formula  space group  system  method  remark  Bader charge of the Sc atom in charge state -3 [e]
orthorhombic CN4Si2  Aea2, #41  Sc_C  r2SCAN  this charge state isn't settled  1.95